Simulation summary

ZnCN2 (space group I-42d) | r2SCAN | main Raman peak position 1345 cm⁻¹ | Raman peak area percent (strongest line) 56 | absolute Raman efficiency of the dominant peak 210 ×10⁻⁹ per cm per sr | total Raman efficiency S_tot 380 ×10⁻⁹ per cm per sr | Tr(ε∞)/3 3.47
monoclinic Pb5Zr4TiO15 (space group Cm) | r2SCAN | main Raman peak position 153 cm⁻¹ | Raman peak area percent (strongest line) 12 | absolute Raman efficiency of the dominant peak 200 ×10⁻⁹ per cm per sr | total Raman efficiency S_tot 1600 ×10⁻⁹ per cm per sr | Tr(ε∞)/3 5.54
tetragonal Ag2MgSnS4 (space group I-4) | r2SCAN | main Raman peak position 333 cm⁻¹ | Raman peak area percent (strongest line) 42 | absolute Raman efficiency of the dominant peak 5300 ×10⁻⁹ per cm per sr | total Raman efficiency S_tot 13000 ×10⁻⁹ per cm per sr | Tr(ε∞)/3 5.87
tetragonal CdZnSe2 (space group P-4m2) | r2SCAN+rVV10 and r2SCAN | main Raman peak position 52 cm⁻¹ | Raman peak area percent (strongest line) 77 | absolute Raman efficiency of the dominant peak 500 ×10⁻⁹ per cm per sr | total Raman efficiency S_tot 660 ×10⁻⁹ per cm per sr | Tr(ε∞)/3 6.50
orthorhombic Rb2AgNbSe4 (space group Fddd) | r2SCAN+rVV10 and r2SCAN | main Raman peak position 247 cm⁻¹ | Raman peak area percent (strongest line) 40 | absolute Raman efficiency of the dominant peak 1400 ×10⁻⁹ per cm per sr | total Raman efficiency S_tot 3500 ×10⁻⁹ per cm per sr | Tr(ε∞)/3 4.59
rhombohedral NdZnPO (space group R-3m) | r2SCAN | main Raman peak position 77 cm⁻¹ | Raman peak area percent (strongest line) 25 | absolute Raman efficiency of the dominant peak 540 ×10⁻⁹ per cm per sr | total Raman efficiency S_tot 2100 ×10⁻⁹ per cm per sr | Tr(ε∞)/3 7.84
InS (space group R3m) | r2SCAN+rVV10 and r2SCAN | main Raman peak position 144 cm⁻¹ | Raman peak area percent (strongest line) 64 | absolute Raman efficiency of the dominant peak 4700 ×10⁻⁹ per cm per sr | total Raman efficiency S_tot 7300 ×10⁻⁹ per cm per sr | Tr(ε∞)/3 6.25
ZnTiAs2O6 (space group Cm) | r2SCAN | main Raman peak position 809 cm⁻¹ | Raman peak area percent (strongest line) 19 | absolute Raman efficiency of the dominant peak 180 ×10⁻⁹ per cm per sr | total Raman efficiency S_tot 930 ×10⁻⁹ per cm per sr | Tr(ε∞)/3 4.24
keatite (SiO2) (space group P4_32_12) | r2SCAN | main Raman peak position 112 cm⁻¹ | Raman peak area percent (strongest line) 27 | absolute Raman efficiency of the dominant peak 16 ×10⁻⁹ per cm per sr | total Raman efficiency S_tot 60 ×10⁻⁹ per cm per sr | Tr(ε∞)/3 2.27 [experiment: SiO2 (phase not stated): electronic permittivity = 2.3 (square of refractive index)]
Zn2SeS (space group P3m1) | r2SCAN | main Raman peak position 187 cm⁻¹ | Raman peak area percent (strongest line) 54 | absolute Raman efficiency of the dominant peak 39 ×10⁻⁹ per cm per sr | total Raman efficiency S_tot 72 ×10⁻⁹ per cm per sr | Tr(ε∞)/3 5.84
cubic TmNiSb (space group F-43m) | r2SCAN | main Raman peak position 182 cm⁻¹ | Raman peak area percent (strongest line) 88 | absolute Raman efficiency of the dominant peak 10000 ×10⁻⁹ per cm per sr | total Raman efficiency S_tot 12000 ×10⁻⁹ per cm per sr | Tr(ε∞)/3 16.52
CdO (space group F-43m) | r2SCAN | main Raman peak position 339 cm⁻¹
trigonal WMo3Se2S6 (space group P3m1) | r2SCAN+rVV10 and r2SCAN | main Raman peak position 248 cm⁻¹ | Raman peak area percent (strongest line) 29 | absolute Raman efficiency of the dominant peak 1500 ×10⁻⁹ per cm per sr | total Raman efficiency S_tot 5200 ×10⁻⁹ per cm per sr | Tr(ε∞)/3 11.84
hexagonal Rb2GeSi3O9 (space group P6_3/m) | r2SCAN | main Raman peak position 501 cm⁻¹ | Raman peak area percent (strongest line) 37 | absolute Raman efficiency of the dominant peak 33 ×10⁻⁹ per cm per sr | total Raman efficiency S_tot 91 ×10⁻⁹ per cm per sr | Tr(ε∞)/3 2.73
hexagonal TiS (space group P-6m2) | r2SCAN | main Raman peak position 377 cm⁻¹
D03 TaW3 | r2SCAN | main Raman peak position 177 cm⁻¹